compound & space group & case & functional & result \\
\hline
SrAuIn & Pnma & (101) surface plane, terminated by SrAu over Sr & r2SCAN & work function Φ 2.54 eV \\
C₆H₁₂O₂ & P-1 & chlorine replacing oxygen, Wyckoff site 2i, x = 0.37, y = 0.2, z = 0.49 & r2SCAN+rVV10 with HSE06 band edges & (0/+1) donor level above the valence band 2.81 eV; (0/+1) donor level below the conduction band 4.32 eV; (-1/0) acceptor level above the valence band 5.46 eV; (-1/0) acceptor level below the conduction band 1.66 eV \\